r2SCAN+rVV10 gives the reaction TiI4 → TiI3* + I* at a full inhibitor layer of butanethiol (bound by BuSH → C4H9S* + ½ H2; 5.6 per nm²), less one molecule per cell, on bare TiN(100) (1.78 nm² cell) (remark: the inhibitors move aside, over an unknown barrier; the reference layer relaxed to a lower form) a reacting Ti-I distance at the transition state (shorter of two) of 3.73 Å and a reacting Ti-I distance at the transition state (longer of two) of 4.17 Å.